Simulation summary

Crystal	Symmetry	System	Method	Remark	Result
C2H6 adsorbate on a dried a-SiO2 slab with strained, exposed Si and 1.4 free OH groups/nm²	-	non-dissociative adsorption, θ = 0.69 nm⁻²	r2SCAN+rVV10	this method missed its lab check; one small patch, and a learned potential made the glass; the surface is metastable, as it has a lower form	E_ads (negative for stable adsorption) -0.34 eV
c-Ge (Fd-3m) at a substitutional In doping level of 6.8×10²⁰ cm⁻³ (atomic fraction 1.56%)	-	periodic dopants in charge state q = 0, undoped lattice parameters from r2SCAN, w/o SOC, CB edge taken as E_c(L)	HSE06 on r2SCAN geometries	not checked against measurements	Fermi level position below the valence band maximum 0.311 eV; Fermi level position below the conduction band minimum 0.953 eV
W(NtBu)2(NMe2)2 adsorbed on Si0.5Ge0.5(100)-(2×1), with one Cl on each dimer atom	-	coverage 0.41 per nm², intact	r2SCAN+rVV10	the gap nearly closes, so it's sensitive to the cell and method; one random arrangement of the alloy	Q_Bader(adsorbate), net 0.04 e; vacuum level shift ΔE_vac due to adsorption -0.12 eV
IGZO (InGaZnO4)	P2/m	As interstitial migration, with its cations ordered, path: the lowest for long-range travel along one line, charge +3	HSE06	not checked against measurements	diffusion barrier 1.49 eV
gaseous Ir(EtCp)(CO)	-	name: carbonyl(ethylcyclopentadienyl)iridium	ωB97M-V//ωB97X-D3(BJ)	-	Ir(5d) character of the attached electron's orbital at the anion's equilibrium geometry 52 %; C(2p) character of the attached electron's orbital at the anion's equilibrium geometry 38 %; O(2p) character of the attached electron's orbital at the anion's equilibrium geometry 8 %; root-mean-square radius of the excess electron's orbital at the optimized anion geometry 1.9 Å
gas-phase reaction Cu(Me-amd) → CuH + CH3NC(CH3)NCH2	-	Me-amd: N,N'-dimethylacetamidinate	r2SCAN-D4//PBE0-D3(BJ)	the same calculation in ωB97M-V missed its lab check on main-group barriers; the saddle lies below the separated products	Eyring activation enthalpy at 298 K (single step) 18.3 kJ mol⁻¹
amorphous Al2O3 film surface with an areal OH density of 7.2/nm²	-	reaction MoCl5 → MoCl4* + Cl* at a full inhibitor layer of benzotriazole (bound by benzotriazole + OH* → C6H4N3* + H2O; 3.6 per nm²), less one molecule per cell,, surface cell area 1.11 nm²	r2SCAN+rVV10	not checked against measurements; an unconfirmed saddle; one patch of a glass that a learned potential made; the slab has a lower form	transition-state energy relative to the separated reactants -0.53 eV; barrier height measured from the adsorbed state 1.02 eV; ΔE_TS, inhibited minus uninhibited surface, each at its best site 1.23 eV
purple plague (AuAl2)	Fm-3m	-	RPBE	not checked against measurements	A_FS (sum of spin-up and spin-down) 29.6 Å⁻²; average Fermi velocity 12.0 ×10⁵ m/s; electronic density of states at the Fermi energy, N(E_F) 0.310 states/(eV atom)
RuAl (CsCl prototype), Σ5 (310)[001] symmetric tilt GB, Cl on Al site	-	Γ = 1/0.84 atoms/nm²	r2SCAN	not checked against measurements	segregation energy at the most stable site, relative to a substitutional site in bulk RuAl (negative = favorable segregation) -1.83 eV
OH-terminated m-ZrO2(-111) (4.5 bridging OH nm⁻²)	-	C atom (in C2H7NOZr; bonded to 3 H and N; one of 2 alike) of the adsorbed product of the step (O)2Zr(NMe2)2* + H2O → (O)2Zr(NMe2)(OH)* + HNMe2 (earlier: Zr(NMe2)4 binds at O-H and loses NMe2 as HNMe2, then the grafted group loses NMe2 as HNMe2 to another O-H), 0.75 nm⁻² coverage	r2SCAN ΔSCF on r2SCAN+rVV10 geometries	not checked against measurements; the product may have lower forms	C 1s BE shift vs. C bonded to 3 H and N in TDMAZ vapor -1.27 eV; carbon 1s binding-energy shift due to initial-state effects, relative to C bonded to 3 H and N in an isolated TDMAZr molecule -0.24 eV; final-state (screening) part of the C 1s shift (relative to C bonded to 3 H and N in gaseous Zr(NMe2)4) -1.03 eV
otherwise H-terminated GaN(0001)-(2×2) with N adatoms	-	reaction Cl* + H* → HCl(g) (recombinative desorption) at an adatom and the nearest rest atom (N-H and Ga-Cl), 1.05 nm² supercell	ωB97M-V//r2SCAN+rVV10	not checked against measurements	ΔE to the non-interacting products (reaction energy) 4.73 eV
amorphous oxide with a metal composition of In:Ga:Zn = 1:1:2	-	O atom (neighbours Zn at 1.95 Å (which has 4 O), Zn at 2.00 Å (4 O), Zn at 2.04 Å (4 O), Zn at 2.07 Å (4 O)), quenched sample no. 6, free of defects	r2SCAN	not checked against measurements; a learned potential made the glass	initial-state O 1s core-level binding energy shift relative to the O average in the defect-free film 0.25 eV
reaction Ru(dmbd)(CO)3* → Ru(dmbd)(CO)2* + CO* on Ru(0001) precovered with 5.0 O per nm²	-	1.59 nm² cell, dmbd: 2,3-dimethylbutadiene	harmonic transition-state theory on optB88-vdW//rev-vdW-DF2	the same calculation in rev-vdW-DF2 missed its lab check on clean surfaces' barriers; may be too fast, as any rise to the separated fragments isn't counted	log10 k_f(200 °C) in s⁻¹ 12.3; log10 k_f(300 °C) in s⁻¹ 12.5; log10 k_f(400 °C) in s⁻¹ 12.5; log10 of the unblocked reaction probability per gas-surface encounter at 300 °C (no blocking by the layer) 0.0
Cu (111), bare	-	reaction Hf(NMe2)4 → C8H23HfN4* + H* (by C-H scission; Hf(NMe2)4 = tetrakis(dimethylamido)hafnium) at a full inhibitor layer of 3-hexyne (bound by hexyne → C6H9* + ½ H2; 2.7 per nm²), less one molecule per cell,, surface cell area 1.48 nm²	optB88-vdW//r2SCAN+rVV10	not checked against measurements; the inhibitors move aside, over an unknown barrier	adsorbed-product state energy with respect to the isolated reactants -0.12 eV
vdW heterojunction of 1L MgCl2 on 1L H-MoTe2 with antiparallel AbA-BaC stacking order	-	stacking listed bottom to top, anions in uppercase, layers strained to a common in-plane lattice constant	r2SCAN+rVV10	not checked against measurements	van der Waals gap (distance between facing atomic planes) 3.461 Å; potential step ΔV (upper minus lower vacuum) 150.5 mV; interlayer shear frequency ω_S in the rigid-layer model 16.7 1/cm; LB mode frequency (rigid-layer approximation) 34.2 1/cm; net number of electrons transferred per unit area from the lower layer to the upper layer -3.38 ×10¹² cm⁻²
gaseous NHtBu	-	name: tert-butylaminyl radical	ωB97M-V//ωB97X-D3(BJ)	not checked against measurements	adiabatic IP (cation undergoes rearrangement) 4.91 eV; EA_v 0.58 eV; VDE of the anion 0.81 eV